Task: estimate the r2SCAN meta-GGA result for Nb substituted at the Zr position in non-crystalline Cu$_{50}$Zr$_{50}$ (arithmetic mean over sites) (remark: not checked against measurements; a learned potential made the glass; only 1 site gave a value; sites were chosen for an easy hop of the host's atom).
Answer: E$_{bind}$ to an adjacent Zr vacancy (> 0 for attraction) -0.26 eV and jump barrier into an adjacent zirconium vacancy 0.59 eV